{"compound": "monoclinic nickel metavanadate", "space_group": "C2/m", "method": "optB86b-vdW", "largest spin moment on one atom [μB]": 1.450}
{"compound": "monoclinic ClCoF", "space_group": "P21/m", "method": "r2SCAN+rVV10", "largest spin moment on one atom [μB]": 2.632}
{"compound": "tetragonal oxygen", "space_group": "P42/mnm", "method": "HISS", "largest spin moment on one atom [μB]": 0.660}
{"compound": "triclinic FeO7P2Zn", "space_group": "P1", "method": "HSE06 hybrid DFT", "largest spin moment on one atom [μB]": 3.514}